First-principles data

We ran r2SCAN ΔSCF on r2SCAN+rVV10 geometries on a surface O atom (bonded to Si; accepting an H bond from N, accepting an H bond from O; level with the adsorbate-free surface's top heavy atom) beside reacted Zr(NEtMe)4 (turned into C12H34N4Zr (with H2 from the slab, on O)) on α-cristobalite SiO2(101) with 4.9 single silanols per nm² (coverage 0.61 per nm²) (remark: its lab check passed, but had no case like this; other products may be lower) and found that its O 1s XPS binding energy referred to the vacuum level of the surface before adsorption and calibrated to a single measured peak is 535.01 eV, its O 1s relative binding energy (substrate line set to zero) is -2.97 eV, its O 1s core-level shift excluding final-state screening, relative to the same line of the substrate is -2.30 eV and its final-state contribution to the O 1s core-level shift relative to the substrate peak is -0.67 eV. We ran HSE06 ΔSCF on r2SCAN+rVV10 geometries on a surface O atom (bonded to 3 Al; 3.0 Å below the adsorbate-free surface's top heavy atom) beside reacted SiMeCl3 (split into CH3Cl2Si (on O) and Cl (with no bond to the surface)) on amorphous Al2O3 with 7.2 OH per nm² (coverage 0.90 per nm²) (remark: its lab check passed, but had no case like this; one small patch, and a learned potential made the glass; the surface is metastable, as it has a lower form; other products may be lower) and found that its O 1s XPS binding energy referred to the vacuum level of the surface before adsorption and calibrated to a single measured peak is 535.68 eV and its O 1s relative binding energy (substrate line set to zero) is -0.31 eV.